First-principles data

According to r2SCAN, the exchange of a solute Ta atom with a neighboring Ag vacancy in Ag (Fm3̄m, #225) (2.9 Å hop along (0, 0.5, 0.5) in fractional coordinates) (remark: not checked against measurements; not relaxed in its magnetic state) has an activation barrier for the jump of 0.83 eV.
At the PBE0-D3(BJ) on r²SCAN+rVV10 geometries level, the reaction Si-H + H2S → Si-SH + H2 of one molecule with one Si-H bond in hydrogenated amorphous SiCN with 39 atomic percent hydrogen (simulated as Si₃₆N₂₂C₂₈H₅₄) (at one 1.49 Å bond picked as typical, with the attacked Si bonded to H at 1.49, N at 1.74, N at 1.75 and C at 1.88 Å, and the leaving H to 1 Si) (remark: the same calculation in r2SCAN+rVV10 missed its lab check on reaction energies; the glass is a bond-switching model) shows an overall reaction energy from the separated molecule and glass to the reacted glass and gaseous by-product (negative if exothermic) of -0.47 eV.
According to rev-vdW-DF2//r²SCAN+rVV10, dicarbonyl(methylcyclopentadienyl)(nitrosyl)molybdenum adsorbed on clean ruthenium (0001) surface (simulation cell cross-section 1.01 nm²) (remark: this method missed its lab check on desorption) has a molecular adsorption energy (negative if bound) of -4.29 eV.
According to transition-state theory on PBEsol with r²SCAN+rVV10's prefactor, an isolated W adatom on W(110) with 0.25 ML of Zn substituted into the surface layer (remark: not checked against measurements; the added element's arrangement is assumed) has a single-path hopping rate in the most favorable direction at 25 °C of 1.1e-19 s⁻¹, a single-path hopping rate in the most favorable direction at 100 °C of 2.1e-13 s⁻¹, a single-path hopping rate in the most favorable direction at 250 °C of 3.2e-06 s⁻¹ and a single-path hopping rate in the most favorable direction at 400 °C of 0.030 s⁻¹.
According to RPBE + a Boltzmann size-effect model, Ag₂CaGe₂ (I4/mmm, #139) (orientation-averaged, single crystal, diffuse surface scattering (p = 0)) (remark: not checked against measurements; its bulk resistivity comes from a calculation that missed its lab check) has a 295 K resistivity of a 5 nm-thick film of 31.1 micro-ohm cm, a 295 K resistivity of a 10 nm-thick film of 23.2 micro-ohm cm, a 295 K resistivity of a 20 nm-thick film of 18.9 micro-ohm cm and a 295 K resistivity of a 50 nm-thick film of 16.3 micro-ohm cm.
According to LAK on r²SCAN geometries, a Zn atom (bonded to 5 O at 1.91 to 2.47 Å) in amorphous InGaZnO₄ quenched at 270 K/ps (quenched sample no. 1, free of defects) (remark: such values missed their lab check; a learned potential made the glass) has a ⁶⁷Zn NQCC (C_Q) of 25.4 MHz.
According to transition-state theory on r²SCAN+rVV10, WOCl4 adsorbed on amorphous Si₃N₄ with surface densities of 4.3 NH₂ and 4.3 NH per nm² (10 Pa gas pressure, 1.16 nm² cell) (remark: not checked against measurements; includes a surface proton's move; one patch of a glass that a learned potential made; the slab has a lower form) has a log10(θ) at adsorption-desorption equilibrium for the intact molecule, 250 °C, reactions ignored of 0.0.
At the r²SCAN+rVV10//rev-vdW-DF2 level, CH₃CHI_ads on copper (111) (remark: the same calculation in rev-vdW-DF2 missed its lab check) shows a ΔEf (vs. CH₄(g), HI(g), H₂(g)) of 1.35 eV.
At the transition-state theory with Eckart tunneling on PBE0-D3(BJ)//ωB97X-D3(BJ) level, the gas-phase reaction Hf(MeCp)2(CH3)2 + cyclo[OSiH2OSiH2] → Hf(OSiH2OSiH2CH3)(MeCp)2(CH3) (second reactant: a molecular model of a siloxane ring of two Si; surface modeled: silica) (remark: not checked against measurements; overstated, as the saddle lies below the reactants) shows a log₁₀ of the second-order rate constant (cm³ molecule⁻¹ s⁻¹) in the infinite-pressure limit at 100 °C of -17.5, a log₁₀ of the second-order rate constant (cm³ molecule⁻¹ s⁻¹) in the infinite-pressure limit at 200 °C of -17.3, a log₁₀ of the second-order rate constant (cm³ molecule⁻¹ s⁻¹) in the infinite-pressure limit at 300 °C of -17.1 and a log₁₀ of the second-order rate constant (cm³ molecule⁻¹ s⁻¹) in the infinite-pressure limit at 400 °C of -17.0.
At the optB88-vdW//rev-vdW-DF2 level, CH₃OH* → CH₃O* + H* on Rh(111) precovered with 6.0 CO/nm² (cell cross-section 1.01 nm^2) (remark: the same calculation in rev-vdW-DF2 missed its lab check on clean surfaces' barriers; any barrier to entering the layer is left out) shows an ETS relative to the gas-phase reactant of 0.08 eV.
According to ωB97M-V//ωB97X-D3(BJ), the gas-phase dissociation CoCl2(NH3) → CoCl(NH3) + Cl (remark: not checked against measurements) has a bond dissociation energy (BDE) at 0 K of 3.61 eV.
At the rev-vdW-DF2//r²SCAN+rVV10 level, the reaction O-H* + RuO4 → O-RuO3(OH)* at a full inhibitor layer of acetic acid (bound by AcOH + OH* → C2H3O2* + H2O; 3.4 per nm²) on OH-terminated amorphous SiO₂ (4.1 OH nm⁻²) (simulation cell cross-section 1.45 nm²) (remark: not checked against measurements; one patch of a glass that a learned potential made; the slab has a lower form) shows an ETS relative to the separated reactants of 1.36 eV, an activation energy Ea referenced to the adsorbed state of 1.79 eV, a transition-state destabilization by the inhibitor (positive if raised), inhibited minus uninhibited surface at their respective best sites of 0.65 eV and a ΔE_rxn (separated reactants → adsorbed products) of 1.22 eV.
According to B3LYP-D4/C-PCM with 12 explicit outer waters, the aqueous [VO(C₆H₅O₂)(OH)(H₂O)₂]⁺ ion (octahedral, singlet, ligand bound by 1 phenolic O and 1 phenolic OH, protonated at coordinated phenolic O; ligand, in any protonation state: catecholate) has a number of solute–outer water hydrogen bonds with the solute as acceptor of 1.
According to r²SCAN+rVV10, the reaction GeH4(g) → GeH3* + H* (dissociative adsorption) at facing atoms of two dimer rows (bare Si and bare Si) on bare silicon (001) wafer surface, 2×1 reconstructed (periodic surface cell, 2.36 nm²) (remark: not checked against measurements; a state with two lone dangling bonds may have a lower, spin-polarized form) has a reaction energy ΔE, separated reactants → product of -2.18 eV.
According to ωB97X-D3(BJ), gaseous LaO⁺ (singlet, cation of: lanthanum monoxide) has a zero-point energy correction of 0.056 eV and a vibrational frequency (harmonic) of 904 cm-1.
According to r²SCAN+rVV10, HfO₂ in space group Pca2₁ (No. 29) ((011) film at -2% in-plane biaxial strain, single-domain switching via the tetragonal structure) has a cell volume per cation at the saddle point of 32.56 Å³ and a calculated VBM–CBM gap (at the transition state) of 5.21 eV.
According to transition-state theory on r²SCAN+rVV10, bis(ethylcyclopentadienyl)ruthenium adsorbed on a full inhibitor layer of bis(dimethylamino)dimethylsilane (bound by SiMe2(NMe2)2 + H* → SiC4H12N* + C2H7N; 2.3 per nm²) on hydroxylated monoclinic ZrO₂(1̄11) facet bearing 4.5 bridging OH groups per square nanometer (10 Pa gas pressure, 1.33 nm² cell) (remark: not checked against measurements; the reference layer relaxed to a lower form; with estimated vibrations) has a log10(θ) at adsorption-desorption equilibrium for the intact molecule, 250 °C, reactions ignored of -9.6.
According to ωB97M-V//ωB97X-D3(BJ), Sc(OH)⁺ formation from gaseous ScO(OH)⁺ by neutral loss of O (remark: not checked against measurements; unsure, as CCSD(T) disagrees) has an energy change on dissociation at 0 K of 3.98 eV.
At the HISS level, an O vacancy near the interface of HfO2/SiO2 on Si(001) (1.6 Å into the amorphous HfO2 from interface 2, the first interface of SiO2 with HfO2, total charge +1, reaction: H in the O vacancy → the vacancy + H on a nearby anion) (remark: one path at one site in one model; not checked against measurements) shows a forward energy barrier of 3.08 eV, an Ea,rev of 0.80 eV and a reaction energy (negative = exothermic) of 2.28 eV.
According to optB88-vdW//rev-vdW-DF2, the MoCl₂* + H* -> MoCl* + HCl* step on the Si-terminated Mo₅Si₃(110) slab (remark: the same calculation in rev-vdW-DF2 missed its lab check; only an estimate, as no saddle converged) has a transition-state energy relative to the separately adsorbed reactants of 2.14 eV.
At the ωB97M-V//ωB97X-D3(BJ) level, the gas-phase dissociation C6F14⁻ (much stretched) → CF3CF2CF2CF2CF2CF2⁻ + F (parent molecule: perfluorohexane) (remark: not checked against measurements) shows an energy change on dissociation at 0 K of 3.24 eV.
According to r²SCAN+rVV10, W(CO)6 adsorbed on Si0.5Ge0.5(100)-(2×1), with one H on each dimer atom (coverage 0.82 per nm², intact) (remark: one random arrangement of the alloy) has a distortion energy of the surface on adsorption of 0.00 eV, a distortion energy of the adsorbate, E_dist,ads of 0.01 eV, an interaction term of the adsorption energy, with adsorbate and surface in their deformed geometries of -0.45 eV and a nonlocal dispersion component of E_ads of -0.36 eV.
According to LAK, PdNiTe (Pnma, #62) (r2SCAN-relaxed structure, b < c < a) has a resistivity–mean free path product for transport along a, constant-λ approximation of 22.1 ×10⁻¹⁶ Ω m², a resistivity–mean free path product for transport along b, constant-λ approximation of 11.9 ×10⁻¹⁶ Ω m², a ρ₀λ product along c (constant mean free path approximation) of 19.8 ×10⁻¹⁶ Ω m² and a ρλ (constant λ, from direction-averaged σ) of 16.7 ×10⁻¹⁶ Ω m².
At the rev-vdW-DF2 level, CH₃NH on Si-terminated C54-TiSi₂(111) (remark: this method missed its lab check) shows a ΔEf (vs. CH₄(g), NH₃(g), H₂(g)) of 0.08 eV.